First-principles data

## MoPd₅, (10-10) thin film, ~8 Å thick ({11-20} of the parent hexagonal lattice), outermost Pd replaced by Ni
DFT (PBEsol) results
remark: doubtful
maximum local spin moment: 0.246 μB

## Ca₃Mg₂Zn₂, (100) thin film, ~11 Å thick, indexed on the ordered crystal's axes, outermost Mg replaced by Cd
HSE06 hybrid DFT results
DOS near EF (about ±0.2 eV): 0.631 states/eV per atom